Crystal; System; Method; Remark; Shortest tantalum-iridium distance [angstrom]; Ta solute Bader net charge [e]; Change in grain boundary normal expansion with respect to the clean boundary [angstrom]
Ta at the Σ9 symmetric tilt GB in fcc Ir with boundary plane (114) and tilt axis [1-10]; occupying Ir lattice sites, 0.8 solutes per nm²; DFT-r2SCAN; a lower structure may exist; 2.66; 1.78; 0.01